1. tetragonal Pt4Pd3Al (space group I4/mmm), neutral vacant Pd site (next to 4 Al and 8 Pt), supercell of 32 atoms: r2SCAN mean outward NN displacement Δr around the defect -0.074 Å, greatest distance moved by any host atom 0.083 Å
2. tetragonal MnRh2In (space group P4/mmm), neutral In antisite on the Rh site, 32-atom simulation cell, -1% equibiaxial strain parallel to (001): PBEsol mean outward NN displacement Δr around the defect 0.038 Å, greatest distance moved by any host atom 0.117 Å
3. orthorhombic Mg5MnPt6 (space group Immm), neutral vacant Pt site (next to 7 Mg, 1 Mn and 4 Pt), supercell of 24 atoms: r2SCAN mean outward NN displacement Δr around the defect -0.018 Å, greatest distance moved by any host atom 0.103 Å
4. tetragonal Y4FeZn3 (space group P4/mmm), neutral Zn antisite on the Y site (8-fold site), supercell of 32 atoms: r2SCAN mean outward NN displacement Δr around the defect -0.301 Å, greatest distance moved by any host atom 0.345 Å